Calculated properties

3C-SiC, point defect Y$_\text{Si}$, charge -1
functional: HSE06 (partly with r²SCAN force constants) + T-matrix
remark: not checked against measurements; the defect's scattering is probably a little low; a charged defect's resonance can depend on the cell's size; from a small supercell, whose images affect the defect strongly
lowest phonon scattering resonance frequency (sharp or broad) from phase-shift analysis: 4.1 THz